At the HSE06+D3(BJ) level, trigonal Pt₄NbSe₈Te₂ (space group P3m1, #156) (ε_biax = +2.4% in the (0001) plane, all other strains zero) shows a DOS within ~0.4 eV of EF of 0.242 states/eV per atom.
According to DFT-PBEsol, Ca2ZrSnS6 (space group P21/c) (+1.6% biaxial strain in the (001) plane) has a computed band gap of 0.55 eV.
According to DFT (r2SCAN), GeRhF6 (space group R-3) has a V/N of 12.2 A^3/atom.
At the SevenNet-0 (machine-learned potential) level, orthorhombic Ag₂MgTeSe₄ (space group Imma, #74) shows a polycrystalline shear modulus in the Voigt-Reuss-Hill approximation of 14.37 GPa, an E_Hill of 39.42 GPa, a VRH Poisson's ratio of 0.372, a longitudinal sound velocity vl (polycrystalline) of 3.389 km/s, a polycrystalline transverse sound velocity of 1.531 km/s and a Debye temperature from elastic constants of 180.4 K.
According to PET-OMAD-S+D3(BJ) (machine-learned potential), Ag2ZnGeSSe3 (space group Cm) has a V/N of 22.5 A^3/atom.
At the DFT (r2SCAN) level, trigonal Al₅CuIrNb (space group P3m1, #156) shows a V/N of 15.5 A^3/atom.
At the DFT (r2SCAN) level, monoclinic Cd₂Pb₂SSe₃ (space group Cm, #8) (under an applied pressure of 4.5 GPa) shows a V/N of 23.9 A^3/atom.
According to DFT (r2SCAN), monoclinic Pt₃SnTe₈ (space group P2/m, #10) has a d_min(Sn–first shell) of 2.918 angstrom and a longest Sn–X distance (X = first-shell neighbor) of 2.942 angstrom.
According to EAM (force field), hexagonal Au₅W (space group P-62m, #189) (+2.4% biaxial strain parallel to (0001)) has an elastic strain energy of 11.95 meV per atom and a mean in-plane stress σ∥ (positive = tensile) of 4.330 GPa.
At the PET-OMat-S (machine-learned potential) level, tetragonal In₅RuHf (space group P4/mmm, #123) shows an elastic stiffness coefficient c44 of 39.01 GPa, a VRH Poisson's ratio of 0.343, a longitudinal sound velocity vl (polycrystalline) of 3.634 km/s, a polycrystalline transverse sound velocity of 1.778 km/s and a Debye temperature from elastic constants of 211.8 K.
According to DFT (LDA), trigonal Ni₂YO₆ (space group P-31m, #162) (remark: doubtful: it includes the strain energy of another functional's geometry) has an E_form of -1.73 eV atom⁻¹.
According to hybrid DFT (HSE06), trigonal Mo₂VSi₃C₆ (space group P3m1, #156) (+3% [1-100] uniaxial strain, lateral dimensions fixed) has a DOS within ~0.4 eV of EF of 0.205 states/eV per atom.